Formula; System; Functional; Remark; Potential energy relative to the slab at rest and the projectile at infinity [eV]
clean W(100) surface; one impact of a neutral 25 eV He atom, incident along the normal, on a line that passes 0.35 Å from W 1.5 Å below the top and 1.87 Å from W 3.1 Å below the top, slab at 0 K, at the moment of the greatest force on the projectile; RPBE on r2SCAN geometries; "not checked against measurements; one trajectory, not a mean"; 22.08
bare Pt(111); one impact of a neutral 14.3 eV Xe atom, incident at 45° from the normal, on a line that passes 1.84 Å from Pt at the top and 1.91 Å from Pt at the top, slab at 0 K, at the moment of the greatest force on the projectile; r²SCAN; "not checked against measurements; one trajectory, not a mean"; 4.85